## CHCHCHC adsorbed on C49 TiSi₂(021) with Si termination (a < c < b setting)
RPBE//rev-vdW-DF2 results
remark: the same calculation in rev-vdW-DF2 missed its lab check
formation energy (against CH4(g) and H2(g)): 5.81 eV

## atomic B adsorbed on Mo(110) precovered with 23.2 B per nm², 1.12 nm² cell
RPBE//rev-vdW-DF2 results
remark: the same calculation in rev-vdW-DF2 missed its lab check on clean surfaces
formation energy (against BH3(g) and H2(g)): -1.74 eV
change in adsorption energy from the clean surface (positive if weaker): -0.97 eV

## nitrogen substituting for oxygen in amorphous InGaZnO₄ generated with a cooling rate of 270 K/ps, at an O site originally bonded to Zn at 1.93 Å, In at 2.06 Å, In at 2.13 Å, Fermi level at the conduction band minimum, against ½N2 and ½O2
HSE06 results
remark: a learned potential made the glass; not checked against measurements, and a related check on crystals missed; one site in one model; includes a lasting rearrangement of the glass
formation energy (charge +1): 5.57 eV

## Al(N(CH3)2)Cp adsorbed on Al-terminated Al3Ti(110)
RPBE//rev-vdW-DF2 results
remark: the same calculation in rev-vdW-DF2 missed its lab check
formation energy (against Al(s), CH4(g), NH3(g) and H2(g)): 7.74 eV

## substitutional nitrogen impurity (N_O) in amorphous In-Ga-Zn-O of composition In:Ga:Zn = 5:1:6, at an O site originally bonded to Zn at 1.99 Å, In at 2.05 Å, Zn at 2.12 Å, In at 2.31 Å, Fermi level at the conduction band minimum, against ½N2 and ½O2
HSE06 (relaxed in HSE06) results
remark: a learned potential made the glass; not checked against measurements, and a related check on crystals missed; one site in one model
formation energy (charge +1): 5.59 eV
formation energy (charge 0): 4.37 eV
formation energy (charge -1): 4.35 eV

## H2O impurity (one molecule, intact or as two OH) in amorphous 5:1:3 In-Ga-Zn oxide, mean over sites beside voids, Fermi level at the conduction band minimum, against water vapour
DD-PBE0 results
remark: a learned potential made the glass; not checked against measurements, and a related check on crystals missed; without dispersion
formation energy (charge 0, as two hydroxyls): -1.06 eV
formation energy (charge 0, as a whole molecule): -0.15 eV

## CH₃C adsorbate on Ru(101̄1)
RPBE//rev-vdW-DF2 results
remark: the same calculation in rev-vdW-DF2 missed its lab check
formation energy (against CH4(g) and H2(g)): 1.20 eV

## interstitial H near the interface of a-SiO₂ on a-InGaZnO₄ (interface model 2), 0.6 Å into the amorphous InGaZnO4 from interface 1, bonded to 1 O at charge +1, bonded to 1 In + 1 Zn at charge -1, Fermi level at the VBM of amorphous InGaZnO4, against H2 molecules
HSE06 results
remark: one site in one model; not checked against measurements
formation energy (charge -1): 3.30 eV

## Co(tmeda) adsorbed on Al/Co-terminated CoAl(110), tmeda: tetramethylethylenediamine
rev-vdW-DF2 results
remark: this method missed its lab check
formation energy (against Co(s), CH4(g), NH3(g) and H2(g)): 4.49 eV

## CCF adsorbed on Ir(111)
optB88-vdW//rev-vdW-DF2 results
remark: the same calculation in rev-vdW-DF2 missed its lab check
formation energy (against CH4(g), HF(g) and H2(g)): 3.53 eV

## SiCl₂CH₂CHCH₂/CoSi₂(110) with mixed Co/Si termination
RPBE//rev-vdW-DF2 results
remark: the same calculation in rev-vdW-DF2 missed its lab check
formation energy (against CH4(g), SiH4(g), HCl(g) and H2(g)): 1.12 eV

## SiCl₂N(C(CH₃)(NCH(CH₃)₂))(CH(CH₃)₂)(ads) on Si-term. NiSi₂(111)
rev-vdW-DF2 results
remark: this method missed its lab check
formation energy (against CH4(g), NH3(g), SiH4(g), HCl(g) and H2(g)): 3.53 eV

## TaF₂ adsorbate on TaSi₂(101̄2), Si-terminated
r2SCAN+rVV10//rev-vdW-DF2 results
remark: the same calculation in rev-vdW-DF2 missed its lab check
formation energy (against Ta(s), HF(g) and H2(g)): -2.98 eV

## missing O atom near the interface of amorphous Al₂O₃ with amorphous InGaZnO₄, 1.2 Å into the amorphous Al2O3 from interface 1, at a site bonded to 2 Al + 1 Ga, Fermi level at the VBM of amorphous InGaZnO4, against O2 molecules
HSE06 results
remark: one site in one model; includes a wider rearrangement of the stack; not converged with the cell's size; a lower structure may be missing; not checked against measurements
formation energy (charge +2): -1.71 eV

## adsorbed BOC(CH₃)(CHC(CH₃)(O)) on Co(0001)
optB88-vdW//rev-vdW-DF2 results
remark: the same calculation in rev-vdW-DF2 missed its lab check; some starts fell apart, so it may be short-lived
formation energy (against BH3(g), H2O(g), CH4(g) and H2(g)): 2.82 eV

## BC/NiSi(111) with mixed Ni/Si termination
optB88-vdW//rev-vdW-DF2 results
remark: the same calculation in rev-vdW-DF2 missed its lab check
formation energy (against BH3(g), CH4(g) and H2(g)): 1.01 eV

## near-interfacial interstitial H in a stack of nitrided SiO₂ on the polar faces of 4H-SiC, 1.1 Å into the amorphous SiO2 from interface 1, the Si face, (0001), of 4H-SiC against nitrided SiO2, bonded to 1 C at charge +2, bonded to 1 Si at charge -1, Fermi level at the VBM of 4H-SiC, against H2 molecules
HSE06 results
remark: one site in one model; not checked against measurements
formation energy (charge +1): -2.29 eV
formation energy (charge 0): -0.48 eV
formation energy (charge -1): 1.68 eV

## cyclo[CH(SiH2)CHCHCHCH] adsorbed on Si-terminated hexagonal MoSi2(10-11)
optB88-vdW//rev-vdW-DF2 results
remark: the same calculation in rev-vdW-DF2 missed its lab check
formation energy (against SiH4(g), CH4(g) and H2(g)): 4.44 eV

## substitutional fluorine impurity (F_O) in amorphous In-Ga-Zn-O of composition In:Ga:Zn = 10:1:1, at an O site originally bonded to Zn at 1.97 Å, In at 2.13 Å, Ga at 2.15 Å, In at 2.21 Å, Fermi level at the conduction band minimum, against ½F2 and ½O2
HISS results
remark: a learned potential made the glass; not checked against measurements; one site in one model
formation energy (charge +1): -1.36 eV

## H* on N/Ti-terminated TiN(100)
r2SCAN+rVV10//rev-vdW-DF2 results
remark: the same calculation in rev-vdW-DF2 missed its lab check
formation energy (against H2(g)): 0.09 eV

## amorphous indium gallium zinc oxide (In:Ga:Zn = 1:1:4 in atomic ratio) with interstitial fluorine, at a site where it rests at charge -1 as a fluoride ion, with F bonded to Zn at 2.01 Å, In at 2.40 Å, Zn at 2.49 Å, In at 2.57 Å, Fermi level at the conduction band minimum, against ½F2
r2SCAN results
remark: a learned potential made the glass; not checked against measurements; one site in one model
formation energy (charge -1): -2.74 eV

## amorphous indium zinc oxide (2:1 In:Zn) with one O replaced by F, at an O site originally bonded to Zn at 2.07 Å, Zn at 2.10 Å, In at 2.17 Å, In at 2.32 Å, Fermi level at the conduction band minimum, against ½F2 and ½O2
DD-PBE0 results
remark: a learned potential made the glass; not checked against measurements; one site in one model; includes a lasting rearrangement of the glass
formation energy (charge -1): 1.00 eV

## O interstitial in an amorphous In-Ga mixed oxide (In:Ga = 1:1 by moles of metal), at a site where it rests at charge 0 as a peroxide ion, with O bonded to In at 2.19 Å, In at 2.24 Å, Ga at 2.33 Å, and O bonded to Ga at 1.87 Å, In at 2.36 Å, Fermi level at the conduction band minimum, against ½O2
HSE06 results
remark: a learned potential made the glass; not checked against measurements, and a related check on crystals missed; a single hole may be bound too weakly; one site in one model
formation energy (charge -1): 0.51 eV

## one more NH adsorbate on a Rh(111) slab preloaded with 6.0 NH per nm², 1.01 nm² cell
RPBE//rev-vdW-DF2 results
remark: the same calculation in rev-vdW-DF2 missed its lab check on clean surfaces
formation energy (against NH3(g) and H2(g)): 0.97 eV
change in adsorption energy from the clean surface (positive if weaker): 0.71 eV